Computed values

Q: What does r2SCAN+rVV10 give for C7H5Cl2NS in P21/c?
A: The number of 3p electrons per sulfur atom in filled states is 4.3, the band center ε_3p − E_VBM of occupied S states is -1.41 eV, the number of 3p electrons per chlorine atom in filled states is 5.0 and the band center ε_3p − E_VBM of occupied Cl states is -3.53 eV.

Q: What does r2SCAN give for LaNi2SbAs in P4/nmm, No. 129?
A: The number of 4p electrons per arsenic atom in filled states is 3.6 and the occupied As 4p band center relative to the Fermi level is -3.98 eV.

Task: estimate the r2SCAN result for NiGaIO6 in P-31c, No. 163.
Answer: number of 3d electrons per nickel atom in filled states 8.2, band center ε_3d − E_VBM of occupied Ni states -1.43 eV, number of 4s electrons per gallium atom in filled states 0.5, band center ε_4s − E_VBM of occupied Ga states -6.61 eV, number of 4p electrons per gallium atom in filled states 0.7 and band center ε_4p − E_VBM of occupied Ga states -4.67 eV

Q: What does r2SCAN give for La2Rh2AuSi3 (lanthanum rhodium gold silicide) in Amm2, No. 38?
A: The number of 5d electrons per gold atom in filled states is 9.5, the occupied Au 5d band center relative to the Fermi level is -5.54 eV, the number of 3p electrons per silicon atom in filled states is 2.9 and the occupied Si 3p band center relative to the Fermi level is -3.34 eV.

Task: estimate the r2SCAN result for NiCuSb2 (nickel copper antimonide) in P-3m1, No. 164.
Answer: number of 3d electrons per nickel atom in filled states 8.9, occupied Ni 3d band center relative to the Fermi level -2.31 eV, number of 3d electrons per copper atom in filled states 9.7, occupied Cu 3d band center relative to the Fermi level -3.40 eV, number of 5s electrons per antimony atom in filled states 1.8 and occupied Sb 5s band center relative to the Fermi level -9.67 eV

Q: What does r2SCAN give for RbTbP4O12 in P2_1/c, No. 14?
A: The number of 4p electrons per rubidium atom in filled states is 6.0, the band center ε_4p − E_VBM of occupied Rb states is -8.06 eV, the number of 5d electrons per terbium atom in filled states is 1.1, the band center ε_5d − E_VBM of occupied Tb states is -3.43 eV, the number of 3p electrons per phosphorus atom in filled states is 1.1 and the band center ε_3p − E_VBM of occupied P states is -5.40 eV.

Task: estimate the r2SCAN+rVV10 result for C11H12ClNO3 in P-1, No. 2.
Answer: number of 2p electrons per nitrogen atom in filled states 1.8, band center ε_2p − E_VBM of occupied N states -7.60 eV, number of 3p electrons per chlorine atom in filled states 5.2 and band center ε_3p − E_VBM of occupied Cl states -2.07 eV

Q: What does r2SCAN+U+rVV10 give for KMnInCl4 (potassium manganese indium chloride) in P2_1/m, No. 11?
A: The number of 5p electrons per indium atom in filled states is 0.7, the number of 3p electrons per chlorine atom in filled states is 5.6 and the band center ε_3p − E_VBM of occupied Cl states is -2.45 eV.

Task: estimate the r2SCAN+U result for K3Ca2UO6 (potassium calcium uranium oxide) in C2/m, No. 12.
Answer: number of 2p electrons per oxygen atom in filled states 5.0 and band center ε_2p − E_VBM of occupied O states -2.63 eV

Task: estimate the r2SCAN+rVV10 result for NiP2S6 in C2, No. 5.
Answer: number of 3d electrons per nickel atom in filled states 8.5, band center ε_3d − E_VBM of occupied Ni states -2.73 eV, number of 3p electrons per phosphorus atom in filled states 3.0, number of 3p electrons per sulfur atom in filled states 4.4 and band center ε_3p − E_VBM of occupied S states -2.84 eV

Task: estimate the r2SCAN result for La6Sn2Si in Amm2.
Answer: number of 5d electrons per lanthanum atom in filled states 2.2, occupied La 5d band center relative to the Fermi level -1.34 eV, number of 4f electrons per lanthanum atom in filled states 0.1, occupied La 4f band center relative to the Fermi level -0.99 eV, number of 5s electrons per tin atom in filled states 1.3 and occupied Sn 5s band center relative to the Fermi level -6.90 eV

Task: estimate the r2SCAN result for the Sr-Pd-Al compound Sr2PdAl7 in P-4m2, No. 115.
Answer: number of 4d electrons per palladium atom in filled states 9.4, occupied Pd 4d band center relative to the Fermi level -3.27 eV, number of 3p electrons per aluminum atom in filled states 2.4 and occupied Al 3p band center relative to the Fermi level -2.82 eV

Task: estimate the r2SCAN+rVV10 result for Nb3VTe6 (niobium vanadium telluride) in P6_322, No. 182.
Answer: number of 5p electrons per tellurium atom in filled states 4.2 and occupied Te 5p band center relative to the Fermi level -3.67 eV

Task: estimate the r2SCAN result for the Sc-Ni-Al compound ScNiAl2 in Cmcm, No. 63.
Answer: number of 3d electrons per scandium atom in filled states 1.9, occupied Sc 3d band center relative to the Fermi level -1.91 eV, number of 3d electrons per nickel atom in filled states 8.9, occupied Ni 3d band center relative to the Fermi level -2.29 eV, number of 3p electrons per aluminum atom in filled states 2.4 and occupied Al 3p band center relative to the Fermi level -3.09 eV

Q: What does r2SCAN+rVV10 give for TlCuZrTe3 (thallium copper zirconium telluride) in P2_1/m, No. 11?
A: The number of 6s electrons per thallium atom in filled states is 1.9, the band center ε_6s − E_VBM of occupied Tl states is -5.40 eV, the number of 6p electrons per thallium atom in filled states is 1.1, the number of 3d electrons per copper atom in filled states is 9.8, the band center ε_3d − E_VBM of occupied Cu states is -2.80 eV and the number of 4d electrons per zirconium atom in filled states is 2.9.

Task: estimate the r2SCAN result for KDy(CO3)2 in C2/c, No. 15.
Answer: number of 3p electrons per potassium atom in filled states 6.0, band center ε_3p − E_VBM of occupied K states -11.41 eV, number of 5d electrons per dysprosium atom in filled states 1.2, band center ε_5d − E_VBM of occupied Dy states -4.14 eV, number of 2p electrons per carbon atom in filled states 1.4 and band center ε_2p − E_VBM of occupied C states -5.94 eV